First-principles data

Y2PCl2 [P-3m1] by r2SCAN+rVV10 -> imaginary dielectric function ε2 (interband only) at 0.5 eV 0.00, imaginary dielectric function ε2 (interband only) at 0.75 eV 0.00, imaginary dielectric function ε2 (interband only) at 1 eV 0.06, imaginary dielectric function ε2 (interband only) at 1.25 eV 0.08, imaginary dielectric function ε2 (interband only) at 1.5 eV 0.07, imaginary dielectric function ε2 (interband only) at 2 eV 0.18
NaH2I3 [Cmc21] by r2SCAN+rVV10 -> electric field gradient Vzz at Na 0.95 ×10²¹ V/m², sodium electric field gradient (EFG) asymmetry parameter 0.03, magnitude of CQ(Na) 2.39 MHz, maximum sodium nuclear quadrupole resonance (NQR) frequency 1.20 MHz, electric field gradient Vzz at H 1.36 ×10²¹ V/m², hydrogen electric field gradient (EFG) asymmetry parameter 0.01
PuSb [P4/mmm] by r2SCAN+rVV10 -> Pu 6d PDOS per atom integrated over occupied states 2.3, Pu 5f PDOS per atom integrated over occupied states 5.4, mean energy of the filled plutonium 5f states measured from the Fermi level -1.06 eV, Sb 5s PDOS per atom integrated over occupied states 1.4, mean energy of the filled antimony 5s states measured from the Fermi level -9.22 eV, Sb 5p PDOS per atom integrated over occupied states 3.3
Mg17RhZn11 [Cm] by r²SCAN -> plasma frequency 4.06 eV, root-mean-square Fermi velocity 6.23 ×10⁵ m/s, ρ·λ 19.6 ×10⁻¹⁶ Ω m², ħω_p,min 3.98 eV, largest principal value of ωp 4.17 eV, best-axis ρλ 18.4 ×10⁻¹⁶ Ω m²
MnCo4Ga3 [R-3m] by r²SCAN -> Mn 3d PDOS at EF (states/eV/Mn atom) 0.33, Co 3d PDOS at EF (states/eV/Co atom) 0.57, Ga 4s PDOS at EF (states/eV/Ga atom) 0.027, Ga 4p PDOS at EF (states/eV/Ga atom) 0.20
Li3DyEr2Te6 [C2/m] by HSE06 (remark: 4f levels left out) -> computed E_gap 1.57 eV
La5GdN6 [P1] by r²SCAN -> paramagnetic Curie–Weiss temperature -0.20 K
Rb2Li2P2Se6 [C2/m] by r2SCAN+rVV10 -> electron effective mass along b 0.27 mₑ, me*[100] 0.55 mₑ, out-of-plane (⊥ ab) electron effective mass m* 19 mₑ
Sr4Au2N [I4/mmm] by r²SCAN -> E_form -0.69 eV per atom
LaPdAgZn [R3m] by r²SCAN -> optical dielectric constant (real part, 633 nm) -6.6, optical dielectric constant (imaginary part, 633 nm) 11
PbSbO2Cl [Cmcm] by r²SCAN -> ratio of bulk to shear moduli (K/G) 2.13, speed of sound (longitudinal) 3.63 km s⁻¹, sound velocity vT (shear mode) 1.95 km s⁻¹, average sound speed v_avg 2.18 km s⁻¹, Debye temperature θD 243 K, κ_min 0.59 W m-1 K-1
CsHI3 [P-1] by r2SCAN+rVV10 -> mean Bader charge on cesium atoms 0.83 e, mean Bader charge on hydrogen atoms 0.05 e, mean Bader charge on iodine atoms -0.29 e
Hf5Sb3 [Pnma], 121Sb Mössbauer effect by r²SCAN -> site-averaged isomer shift δIS (rel. to InSb) 2.39 mm/s
ZrTiZn4 [Pmmm] by r²SCAN -> total magnetic moment per atom 0.00 μ_B/atom
Li2FeI4 [P-42m] by r2SCAN+U+rVV10 -> E_form -0.94 eV per atom
Ca2Pt4SnSi3 [P-4m2] by r²SCAN -> plasma frequency 4.74 eV, root-mean-square Fermi velocity 6.53 ×10⁵ m/s, ρ·λ 14.7 ×10⁻¹⁶ Ω m², ħω_p,min 2.16 eV, largest principal value of ωp 5.60 eV, best-axis ρλ 10.5 ×10⁻¹⁶ Ω m²